First-principles data

With r2SCAN+rVV10//rev-vdW-DF2, we obtain for CH₄* → CH₃* + H* on the Si-terminated NbSi₂(10-12) surface (remark: the same calculation in rev-vdW-DF2 missed its lab check; the surface itself rearranges) a forward barrier E_a,fwd, referenced to the adsorbed reactant of 0.99 eV and a TS energy vs. gas-phase reactant of 0.85 eV.
With RPBE//rev-vdW-DF2, we obtain for the reaction C6H6* → cyclo[CCHCHCHCHCH]* + H* on Si-terminated hexagonal MoSi2(10-11) (remark: the reactant is unbound in this method, so this means little) a forward barrier E_a,fwd, referenced to the adsorbed reactant of 1.03 eV.
With rev-vdW-DF2, we obtain for the reaction C2H4* → 2 CH2* on Al/Co-terminated CoAl(110) (remark: this method missed its lab check; the program warned about an electronic state) a forward barrier E_a,fwd, referenced to the adsorbed reactant of 1.26 eV and a TS energy vs. gas-phase reactant of -0.13 eV.
Calculations on SiH₂F(a) → SiH₂(a) + F(a) on the Rh(211) facet with RPBE//rev-vdW-DF2 (remark: a bond is so stretched that an adsorbate may be little more than its pieces; only an estimate, as no saddle converged) yield a forward barrier E_a,fwd, referenced to the adsorbed reactant of 1.21 eV.
With rev-vdW-DF2, we obtain for the reaction SiBr4* → SiBr3* + Br* on Si-terminated tetragonal WSi2(112) (remark: this method missed its lab check) a forward barrier E_a,fwd, referenced to the adsorbed reactant of 0.29 eV and a TS energy vs. gas-phase reactant of -0.24 eV.
Calculations on Ru(PF₂)(PF₃)* → Ru(PF₂)* + PF₃* on Ru(0001) with rev-vdW-DF2 (remark: this method missed its lab check) yield a forward barrier E_a,fwd, referenced to the adsorbed reactant of 0.28 eV.
Calculations on the reaction Al(CH3CH(CH3)O)(C2H5)2* → Al(CH3CH(CH3)O)(C2H5)* + C2H5* on Al-terminated γ-TiAl(110) with RPBE//rev-vdW-DF2 yield a forward barrier E_a,fwd, referenced to the adsorbed reactant of 0.09 eV and a TS energy vs. gas-phase reactant of -0.52 eV.
Calculations on CH₃(a) → CH₂(a) + H(a) on the Pt(111) facet with r2SCAN+rVV10//rev-vdW-DF2 (remark: the same calculation in rev-vdW-DF2 missed its lab check) yield a forward barrier E_a,fwd, referenced to the adsorbed reactant of 0.63 eV.
Calculations on MoI₃(a) → MoI₂(a) + I(a) on the Mo(321) facet with r2SCAN+rVV10//rev-vdW-DF2 (remark: the same calculation in rev-vdW-DF2 missed its lab check; a bond is so stretched that an adsorbate may be little more than its pieces) yield a forward barrier E_a,fwd, referenced to the adsorbed reactant of 0.06 eV.
With optB88-vdW//rev-vdW-DF2, we obtain for the surface reaction Ta(NH)Br₄(a) → Ta(NH)Br₃(a) + Br(a) on the N termination of ε-TaN(10-11) (remark: the same calculation in rev-vdW-DF2 missed its lab check) a forward barrier E_a,fwd, referenced to the adsorbed reactant of 0.04 eV.
Calculations on SiH₃OCH₃* → SiH₂OCH₃* + H* on the Si-terminated TaSi₂(10-12) surface with r2SCAN+rVV10//rev-vdW-DF2 (remark: the same calculation in rev-vdW-DF2 missed its lab check) yield a forward barrier E_a,fwd, referenced to the adsorbed reactant of 0.06 eV and a TS energy vs. gas-phase reactant of -1.23 eV.
Calculations on the reaction AlH2(N(CH3)3)* → AlH(N(CH3)3)* + H* on Al/Ir-terminated IrAl(110) with r2SCAN+rVV10//rev-vdW-DF2 (remark: the same calculation in rev-vdW-DF2 missed its lab check; a bond is so stretched that an adsorbate may be little more than its pieces) yield a forward barrier E_a,fwd, referenced to the adsorbed reactant of 0.22 eV.
Calculations on the reaction CCC* → C2* + C* on Al-terminated RuAl(100) with RPBE//rev-vdW-DF2 yield a forward barrier E_a,fwd, referenced to the adsorbed reactant of 1.48 eV.
With r2SCAN+rVV10//rev-vdW-DF2, we obtain for the reaction Mo((CH3)3CNH)((CH3)3CN)(NH2)* → Mo((CH3)3CNH)((CH3)3CN)(NH)* + H* on Mo/N-terminated β-Mo2N(001) (remark: the same calculation in rev-vdW-DF2 missed its lab check; the program warned about an electronic state) a forward barrier E_a,fwd, referenced to the adsorbed reactant of 1.31 eV.
With optB88-vdW//rev-vdW-DF2, we obtain for the reaction AlH3F* → AlH2F* + H* on Al/Rh-terminated RhAl(110) (remark: the same calculation in rev-vdW-DF2 missed its lab check) a forward barrier E_a,fwd, referenced to the adsorbed reactant of 0.07 eV.
With optB88-vdW//rev-vdW-DF2, we obtain for splitting of CHCHCHCH* into CHCHCH* + CH* on the mixed nitrogen/titanium-terminated TiN(100) surface (remark: the same calculation in rev-vdW-DF2 missed its lab check) a forward barrier E_a,fwd, referenced to the adsorbed reactant of 1.98 eV.
With r2SCAN+rVV10//rev-vdW-DF2, we obtain for SiHN(CH₃)₂* → N(CH₃)₂* + SiH* on the Si-terminated C49-TiSi₂(021) surface (a < c < b) (remark: the same calculation in rev-vdW-DF2 missed its lab check) a forward barrier E_a,fwd, referenced to the adsorbed reactant of 0.25 eV.
With rev-vdW-DF2, we obtain for IrH(PF₃)₂* → IrH(PF₃)* + PF₃* on Ir(111) (remark: this method missed its lab check; the saddle has no imaginary mode on a rigid slab) a forward barrier E_a,fwd, referenced to the adsorbed reactant of 0.41 eV.
With optB88-vdW//rev-vdW-DF2, we obtain for the dissociation of adsorbed CHOH into adsorbed COH and H on Ni/Si-terminated NiSi(010) (b < a < c setting) (remark: the same calculation in rev-vdW-DF2 missed its lab check) a forward barrier E_a,fwd, referenced to the adsorbed reactant of 1.04 eV.
Calculations on the reaction CHCHCHCC* → CHCHCC* + CH* on Cu(111) with optB88-vdW//rev-vdW-DF2 (remark: the same calculation in rev-vdW-DF2 missed its lab check) yield a forward barrier E_a,fwd, referenced to the adsorbed reactant of 1.72 eV.
With r2SCAN+rVV10//rev-vdW-DF2, we obtain for the surface reaction CHNH₂(a) → CHNH(a) + H(a) on the Si termination of TiSi(210) (unit cell axes b < c < a) (remark: the same calculation in rev-vdW-DF2 missed its lab check) a forward barrier E_a,fwd, referenced to the adsorbed reactant of 1.36 eV.
With rev-vdW-DF2, we obtain for CH₂CHC* → CHCHC* + H* on the Al-terminated Al₃Ta(110) surface (remark: this method missed its lab check) a forward barrier E_a,fwd, referenced to the adsorbed reactant of 1.21 eV.
With optB88-vdW//rev-vdW-DF2, we obtain for CH₃C(CH₂)(CH₃)N* → CH₃C(CH₂)CH₃* + N* on the Si-terminated Mo₅Si₃(110) surface (remark: the same calculation in rev-vdW-DF2 missed its lab check) a forward barrier E_a,fwd, referenced to the adsorbed reactant of 0.96 eV.
With r2SCAN+rVV10//rev-vdW-DF2, we obtain for SiClF₃* → SiClF₂* + F* on the Si-terminated CoSi₂(111) surface (remark: the same calculation in rev-vdW-DF2 missed its lab check) a forward barrier E_a,fwd, referenced to the adsorbed reactant of 1.12 eV and a TS energy vs. gas-phase reactant of 0.83 eV.